Simulation summary

GeBi2Sb2Te7 [#164], under uniaxial strain of -2.25% in the [11-20] direction, other dimensions fixed / HSE06@PBE / theoretical minimum direct band gap 0.359 eV